## Zn4SSe2Te (space group R3m)
mTASK results
density of states within about 0.2 eV of the Fermi level: 0.126 states/eV per atom

## MoCu2 (space group P4/mmm)
rev-vdW-DF2 results
density of states within about 0.2 eV of the Fermi level: 0.871 states/eV per atom

## C1 Hf3 O2 (space group No. 71), -1% biaxial strain parallel to (001)
vdW-DF-cx results
density of states within about 0.2 eV of the Fermi level: 0.285 states/eV per atom

## C1 Ge2 Si1 (space group No. 25), -1.5% biaxial strain parallel to (001)
GGA-PBEsol results
density of states within about 0.2 eV of the Fermi level: 0.224 states/eV per atom
mean Fermi velocity: 9.218 10⁵ m/s
Drude plasma energy (mean over directions): 6.059 eV
resistivity times mean free path, ρλ (mean over directions): 13.61 10⁻¹⁶ Ω m²

## C1 N1 V1 W1 (space group No. 156), +1.6% uniaxial deformation along [11-20], cell otherwise fixed
vdW-DF-cx results
density of states within about 0.2 eV of the Fermi level: 0.229 states/eV per atom
mean Fermi velocity: 2.661 10⁵ m/s
energy relative to the unstrained cell: 4.804 meV/atom
uniaxial stress, positive in tension: 10.19 GPa

## C3 N1 Zr4 (space group No. 123)
r2SCAN meta-GGA results
density of states within about 0.2 eV of the Fermi level: 0.191 states/eV per atom

## Sn3Pb5 (space group P-43m)
HSE06 hybrid DFT results
density of states within about 0.2 eV of the Fermi level: 0.132 states/eV per atom

## P1 Rb1 Te3 (space group No. 71)
DFT-LDA results
density of states within about 0.2 eV of the Fermi level: 0.406 states/eV per atom

## Nb1 Ru1 Ta1 V1 (space group No. 99), at the lattice parameters of TaVMoRu
mBEEF results
density of states within about 0.2 eV of the Fermi level: 0.637 states/eV per atom
mean Fermi velocity: 4.473 10⁵ m/s

## Al1 Ca1 Ga2 Zn1 (space group No. 119), +3% biaxial strain parallel to (001)
HISS results
density of states within about 0.2 eV of the Fermi level: 0.189 states/eV per atom
mean in-plane stress, positive in tension: 3.972 GPa

## Al1 Ni3 Y1 Zn1 (space group No. 10)
DFT-LDA results
density of states within about 0.2 eV of the Fermi level: 0.688 states/eV per atom

## N1 Zn1 (space group No. 216)
SCAN results
density of states within about 0.2 eV of the Fermi level: 0.745 states/eV per atom
mean Fermi velocity: 4.698 10⁵ m/s

## Pt5 Rh1 (space group No. 65), +3% biaxial strain parallel to (010)
r2SCAN meta-GGA results
density of states within about 0.2 eV of the Fermi level: 1.811 states/eV per atom
energy relative to the unstrained cell: 20.04 meV/atom
mean in-plane stress, positive in tension: 6.213 GPa

## Nb1 P4 Ta2 W1 (space group No. 187)
WC results
density of states within about 0.2 eV of the Fermi level: 0.317 states/eV per atom

## MgCdCu2 (space group I4/mmm), on the lattice of MgAgCu2
HSE06 hybrid DFT results
density of states within about 0.2 eV of the Fermi level: 0.255 states/eV per atom
mean Fermi velocity: 12.90 10⁵ m/s

## Au3 V1 (space group No. 139)
HSE06 hybrid DFT results
remark: not the ground state
density of states within about 0.2 eV of the Fermi level: 0.328 states/eV per atom
spin polarisation near the Fermi level: -1.07 %
largest spin moment on one atom: 2.574 μB

## MgNiIn (space group I4mm), on the lattice of MgPtIn
r2SCAN meta-GGA results
density of states within about 0.2 eV of the Fermi level: 0.435 states/eV per atom
mean Fermi velocity: 6.410 10⁵ m/s
Drude plasma energy (mean over directions): 5.401 eV
Drude plasma energy (in the basal plane): 5.536 eV
Drude plasma energy (along c): 5.119 eV
resistivity times mean free path, ρλ (mean over directions): 11.80 10⁻¹⁶ Ω m²

## Ge3 Ru1 Sr1 (space group No. 107)
OFR2 results
density of states within about 0.2 eV of the Fermi level: 0.553 states/eV per atom

## In3BiTe4 (space group I4/mmm)
mBEEF results
remark: doubtful
density of states within about 0.2 eV of the Fermi level: 0.510 states/eV per atom

## HgSn4SeTe4 (space group I4mm), on the lattice of PbSn4SeTe4
HSE06 hybrid DFT results
remark: doubtful
density of states within about 0.2 eV of the Fermi level: 0.223 states/eV per atom

## Si6 Ti2 V1 (space group No. 21)
r2SCAN meta-GGA results
density of states within about 0.2 eV of the Fermi level: 0.320 states/eV per atom

## Cu2 V1 (space group No. 71)
PBEsol+SOC results
density of states within about 0.2 eV of the Fermi level: 0.685 states/eV per atom

## Ga1 H1 S1 (space group No. 187)
WC results
density of states within about 0.2 eV of the Fermi level: 0.307 states/eV per atom
mean Fermi velocity: 7.123 10⁵ m/s

## Pd5 V1 (space group No. 65)
rev-vdW-DF2 results
density of states within about 0.2 eV of the Fermi level: 1.076 states/eV per atom
spin polarisation near the Fermi level: 33.90 %
largest spin moment on one atom: 0.787 μB